First-principles data

With r²SCAN+rVV10, we obtain for the band of the twist of NH2 bonded to Hf and Si (one mode per cell) at the reacting site after the step N-H* + Hf(NEtMe)4 → N-Hf(NEtMe)3* + HNEtMe on (0001)-oriented β-Si3N4 with 6.0 NH2 and 6.0 NH surface species per nm² (cell area 1.5 nm²) (remark: the product may have lower forms) a share of the named motion in the band of 49 %.

Calculations on the band of the wag of GeH2 bonded to two Si (mixed with the twist of GeH2 bonded to two Si; one mode per cell) at the reacting site before the step H* + H* → H2(g) (with one atom from each of two neighbouring top atoms that aren't dimerised (SiH-H and GeH-H); each site atom also has an outer H) on Si(001)(2×1)-H (cell area 2.4 nm²) with r²SCAN+rVV10 yield a share of the named motion in the band of 76 %.

Calculations on the band of the bend of OH bonded to two Al and Hf (the 2nd highest in wavenumber of 3 such; one mode per cell) at the reacting site after the step O-H* + Hf(MeCp)2Me(OMe) → O-Hf(MeCp)2(OMe)* + CH4 on hydroxylated α-Al2O3(0001) with a bridging OH density of 15.3 nm⁻² (cell area 1.4 nm²) with r²SCAN+rVV10 (remark: the product may have lower forms) yield a share of the named motion in the band of 67 %.

Calculations on the band of the rock of CH3 bonded to N (mixed with the antisymmetric deformation of CH3 bonded to N; the highest in wavenumber of 6 such; one mode per cell) at the reacting site after the step O-H* + SiMe2(NMe2)2 → O-SiMe(NMe2)2* + CH4 on amorphous SiO2 with a surface OH density of 4.1 nm⁻² (cell area 1.5 nm²) with r²SCAN+rVV10 (remark: one small patch, and a learned potential made the glass; the product may have lower forms) yield a share of the named motion in the band of 49 %.